Computed values

Task: estimate the r²SCAN result for Clᵢ in Al₆Fe (space group No. 63).
Answer: binding energy of a single interstitial Cl atom -1.95 eV, volume occupied by a single inserted Cl atom 21.9 Å^3 and change in the cell's net magnetic moment due to a single chlorine interstitial 0.00 μ_B